Crystal	Case	Method	Relative contribution of the named vibration to the band [%]
α-cristobalite SiO2(101) with 4.9 single silanols per nm²	band of the skeletal bend at CH bonded to two C and Ru (mixed with the antisymmetric Ru-C stretch of CH bonded to two C and Ru; the lower in wavenumber of 2 such; one mode per cell) at the reacting site before the step O-Ru(EtCp)* + N2H4 → O-Ru(NHNH2)* + EtCpH (earlier: Ru(EtCp)(dmpd) binds at O-H and loses dmpd as Hdmpd; dmpd = 2,4-dimethylpentadienyl), 1.6 nm² cell	r2SCAN+rVV10	54